Within DFT (PBE), lead replacing indium (Pb$_{\mathrm{In}}$) in CuPt-ordered In$_{0.5}$Al$_{0.5}$P (site fraction 1/7) is found to have a total spin moment m$_{s}$ of the cell of 0.926 Bohr magnetons and a highest spin magnetic moment among all atomic sites of 0.128 Bohr magnetons.